Calculated properties

Task: estimate the r2SCAN result for Ge₂Mn₃ (space group R-3m, No. 166).
Answer: bulk modulus K 72 GPa

Task: estimate the HSE06 result for O₅₆P₁₆Ta₇ (space group P-1, No. 2).
Answer: magnitude of the largest Ta magnetic moment within atomic spheres 0.41 μ_B

Q: What does r²SCAN shifted to the HSE06 gap + SOC give for AgBiGe₂O₆ (space group C2/c, No. 15)?
A: The direct absorption onset at α = 1 μm⁻¹ is 3.64 eV, the computed onset energy in excess of the band gap Eg is 0.17 eV, the direct absorption onset at α = 10 μm⁻¹ is 4.07 eV, the direct-transition absorption coefficient α(589 nm) is 0.00 per μm and the limiting efficiency of a 0.5-micrometre-thick solar cell based on the direct absorption spectrum is 0.7 %.

Q: What does r2SCAN give for LiCaPaF8 (space group I-4)?
A: The shortest Li–F distance is 1.91 Å, the shortest Pa–F distance is 2.18 Å and the shortest Ca–F distance is 2.30 Å.

Task: estimate the r2SCAN result for BiPd₄Sn₃Sr₂ (space group P-4m2, No. 115).
Answer: optical reflectivity R at 450 nm 36 %, optical reflectivity R at 550 nm 59 %, optical reflectivity R at 633 nm 69 % and optical reflectivity R at 650 nm 70 %

Task: estimate the r²SCAN+U result for BaC₂NiO₆ (space group R-3, No. 148).
Answer: electron band mass 5.40 m0

Task: estimate the r2SCAN result for Fe₄GaTi₅ (space group P4/mmm, No. 123).
Answer: Ti 3d projected DOS at the Fermi level (states/eV per Ti atom) 0.43, Fe 3d projected DOS at the Fermi level (states/eV per Fe atom) 0.59, Ga 4s projected DOS at the Fermi level (states/eV per Ga atom) 0.017 and Ga 4p projected DOS at the Fermi level (states/eV per Ga atom) 0.15

Task: estimate the r²SCAN shifted to the HSE06 gap + SOC result for Tl3La2BiS6 (space group C2/m).
Answer: n∞ 2.91, electronic dielectric constant 8.46, 589 nm refractive index 3.62, Δn(λ → ∞) 0.024, birefringence at 589 nm 0.202 and direct absorption onset at α = 1 μm⁻¹ 2.09 eV

Task: estimate the r²SCAN+rVV10 result for C₉H₇ClN₂S₂ (space group P2₁, No. 4).
Answer: VB1–VB2 splitting 0.00 eV

Task: estimate the GW (G₀W₀@r²SCAN) result for CrVO4-type iron phosphate.
Answer: computed bandgap 3.42 eV

Task: estimate the r2SCAN result for Ba2MgPt2In3 (space group Cm).
Answer: width of the hyperbolic region 0.00 eV and average interband ε₂ between 800 and 2500 nm 32

Q: What does r2SCAN give for Ca₆S₈Zr (space group Fm-3m, No. 225)?
A: The EFG Vzz (Ca) is 0.75 ×10²¹ V/m², the asymmetry parameter of the electric field gradient at Ca is 0.31, the Ca quadrupolar coupling constant CQ (absolute value) is 0.736 MHz, the highest nuclear quadrupole resonance frequency of calcium is 0.156 MHz and the EFG Vzz (Zr) is 0.00 ×10²¹ V/m².

Task: estimate the r²SCAN+rVV10 result for C₅H₉NO₆S (space group P-1, No. 2).
Answer: elastic shear modulus 10.6 GPa, Young's modulus 26.3 GPa, Poisson ratio (ν) 0.24, crystallographic density Dx 1.71 g/cm3, bulk modulus of elasticity 13.7 GPa and AU 3.1

Task: estimate the r²SCAN shifted to the HSE06 gap result for Bi₂IO₄Sm (space group P4/mmm, No. 123) (remark: 4f levels left out).
Answer: computed onset energy in excess of the band gap Eg 0.50 eV, direct absorption onset at α = 10 μm⁻¹ 3.48 eV, direct-transition absorption coefficient α(589 nm) 0.00 per μm and limiting efficiency of a 0.5-micrometre-thick solar cell based on the direct absorption spectrum 8.1 %

Q: What does r2SCAN give for Y3CuIn5 (space group P-62m)?
A: The resistivity × MFP, worst axis is 33.3 ×10⁻¹⁶ Ω m².

Task: estimate the r²SCAN+rVV10 result for BaBiRhSb (space group P4/nmm, No. 129).
Answer: ΔEf -0.77 eV atom⁻¹